Calculated properties

Formula	Space group	Theory	Remark	Result
CsF<sub>6</sub>I	R-3m	PBEsol+D3(BJ)	doubtful	hole mass (harmonic mean over directions) 4.359 m_e
HfInLiPt	F-43m	r²SCAN	-	hole mass (harmonic mean over directions) 0.543 m_e
Ba2SeF2	I4/mmm	r²SCAN	doubtful	hole mass (harmonic mean over directions) 1.147 m_e
Na2GeN2	I4/mmm	GGA-PBEsol	doubtful	hole mass (harmonic mean over directions) 1.791 m_e
AlInPSb	P222<sub>1</sub>	rev-vdW-DF2	doubtful: the gap is so narrow that the bands may be inverted	hole mass (harmonic mean over directions) 0.089 m_e
Br<sub>5</sub>H<sub>2</sub>Sc	P1	rVV10	doubtful	hole mass (harmonic mean over directions) 1.983 m_e
Al<sub>2</sub>AsB<sub>2</sub>P<sub>3</sub>	P3m1	r²SCAN	-	hole mass (harmonic mean over directions) 0.357 m_e
Sr2HgO2Cl2	C2/m	GGA-PBEsol	doubtful: two programs disagree under PBEsol	hole mass (harmonic mean over directions) 3.659 m_e
Al<sub>3</sub>AsP<sub>2</sub>	Cm	r²SCAN	-	hole mass (harmonic mean over directions) 0.328 m_e
Ba<sub>2</sub>O<sub>5</sub>Sc<sub>2</sub>	C2/m	r²SCAN	-	hole mass (harmonic mean over directions) 2.347 m_e; shear modulus (Hill average) 45.21 GPa; Young's modulus (Hill average) 115.6 GPa; Poisson's ratio (Hill average) 0.279; longitudinal speed of sound in a polycrystal 5.450 km/s
Al<sub>4</sub>As<sub>4</sub>CdTe	R3m	r²SCAN	-	hole mass (harmonic mean over directions) 0.390 m_e
Ba<sub>2</sub>O<sub>6</sub>ScV	Fm-3m	mBJ	doubtful	hole mass (harmonic mean over directions) 1.611 m_e
CdP<sub>4</sub>SSc<sub>4</sub>	R3m	r²SCAN	-	hole mass (harmonic mean over directions) 2.404 m_e
In<sub>3</sub>NaP<sub>2</sub>Te<sub>2</sub>	P-4m2	HISS+SOC	doubtful	hole mass (harmonic mean over directions) 0.343 m_e
CsSc2F7	Cmmm	TASK	-	hole mass (harmonic mean over directions) 2.814 m_e
HgPbS<sub>2</sub>	Pmc2<sub>1</sub>	DFT-LDA	doubtful	hole mass (harmonic mean over directions) 0.708 m_e